Simulation summary

Crystal & Case & Functional & Remark & Result \\
\hline
tricarbonyl(1,3-cyclohexadiene)ruthenium adsorbed on amorphous HfO2 with 6.7 OH per nm² & coverage 0.84 per nm², intact & RPBE-D3//r2SCAN+rVV10 & not checked against measurements; one small patch, and a learned potential made the glass & adsorption energy (negative if bound) -1.06 eV \\
MoO2Cl2 adsorbed on bare hexagonal La2O3(0001) & coverage 0.83 per nm², intact & RPBE-D3//r2SCAN+rVV10 & not checked against measurements & adsorption energy (negative if bound) -1.90 eV \\
EtOH adsorbed on α-cristobalite SiO2(101) with 4.9 F per nm² & coverage 0.61 per nm², intact & ωB97M-V//r2SCAN+rVV10 & not checked against measurements & adsorption energy (negative if bound) -0.50 eV \\
HfCl$_{4}$ adsorbate on a clean amorphous Al$_{2}$O$_{3}$ substrate & coverage 0.90 per nm², intact & HSE06-D3//r2SCAN+rVV10 & not checked against measurements; one small patch, and a learned potential made the glass; at best metastable, as a reacted form is lower in r2SCAN+rVV10 & adsorption energy (negative if bound) -3.25 eV \\
CH$_{3}$I on the (111) surface of iridium & - & r2SCAN+rVV10//rev-vdW-DF2 & the same calculation in rev-vdW-DF2 missed its lab check & adsorption energy E$_{ads}$ (negative = bound) -1.26 eV; ΔE$_{form}$ with CH$_{4}$, HI and H$_{2}$ gases as the energy reference -0.53 eV \\
WF$_{6}$ on clean Al(111) & coverage 0.91 per nm², intact & r2SCAN+rVV10 in VASP & this method missed its lab check; partly dissociated, with a bond stretched by over 18%; at best metastable, as a reacted form is lower in r2SCAN+rVV10 & adsorption energy (negative if bound) -1.41 eV \\
WF$_{6}$ on θ = 0.25 ML O (hcp hollows, 2×2) on Ru(0001) & coverage 0.99 per nm², intact & r2SCAN+rVV10 & not checked against measurements; partly dissociated, with a bond stretched by over 18%; a bond of the surface opens & adsorption energy (negative if bound) -0.93 eV \\
Si(OEt)4 adsorbed on bare Rh(111) & coverage 1.01 per nm², intact & rev-vdW-DF2 & the same calculation in r2SCAN+rVV10 missed its lab check & adsorption energy (negative if bound) -1.40 eV \\